HSE06-D3(BJ)//r2SCAN+rVV10 gives the etch step (*O)SiF3 + HCl(g) + NH3(g) → *OH + NH3(g) + SiClF3(g) (HCl breaking the last Si-O back bond, with NH3 as the proton's relay; once the site has reacted with 2 HF) on α-cristobalite SiO2(101) with 4.9 single silanols per nm² (1.63 nm² cell) (remark: not checked against measurements; a proton is already shared or passed in the adsorbed state) a co-adsorption energy of the two reactant molecules (negative if bound) of -1.98 eV.